Calculated properties

(110)-oriented intermetallic YHf4Ru5 surface (space group P4/mmm, No. 123), 9.1-Å-thick slab by vdW-DF2 -> density of states N(E) averaged over approximately E_F ± 0.2 eV 0.795 states/eV per atom
CrWN2 (chromium tungsten nitride) (space group R3m, No. 160), (11-20) facet, 4.3-Å-thick slab by PBEsol (remark: not the ground state) -> density of states N(E) averaged over approximately E_F ± 0.2 eV 0.704 states/eV per atom, spin polarisation near the Fermi level 7.61 %, largest local magnetic moment (spin contribution) 1.086 μB
intermetallic Sc4ZrRh5 (space group P4/mmm, No. 123) by r²SCAN+D3(BJ) (remark: doubtful) -> density of states N(E) averaged over approximately E_F ± 0.2 eV 0.450 states/eV per atom
(10-11)-oriented intermetallic Pt2PdIn4 surface (space group R-3m, No. 166), 10.8-Å-thick slab by HSE06 (remark: doubtful: the k-mesh, or the interpolation on it, may be too coarse) -> density of states N(E) averaged over approximately E_F ± 0.2 eV 0.347 states/eV per atom